DFT results

[PBEsol + Landauer transport] Mo at the Σ27 (115)[1-10] symmetric tilt grain boundary in fcc Cu, substituting for Cu, 1.0 solute atoms per nm² (remark: the same calculation in r2SCAN missed its lab check on pure metals' clean boundaries; may depend on the cell's size; what a magnetic solute adds depends strongly on the functional; the functionals differ on the solute's moment; may not be converged; the boundary changed form in its last relaxation; its magnetic state is unsure): spin-up specific resistance = 0.846 fΩ m², spin-down specific resistance = 0.846 fΩ m²